one V atom on freestanding graphene with a single C vacancy surrounded by 3 substitutional N atoms in place of its rim atoms, where it lands
functional: r²SCAN+rVV10
remark: the spin state depends on the k-mesh
Hirshfeld magnetic moment of V: 2.65 μ_B
net spin moment: 2.65 μ_B

one V atom on free-standing pristine monolayer InSe, where it lands
functional: r²SCAN+rVV10
remark: the spin state depends on the k-mesh
Hirshfeld magnetic moment of V: 3.49 μ_B
net spin moment: 5 μ_B